Task: estimate the GGA-PBEsol result for solute O at the asymmetric Σ75 (3 4̄ 0)/(2 1̄1 10) interface between two CsCl-type RuAl grains misoriented by 52.2° (most stable arrangement found, 3.0 solute atoms per nm²) (remark: not checked against measurements).
Answer: average segregation energy per solute atom relative to the most stable site in bulk RuAl (negative if bound) -1.64 eV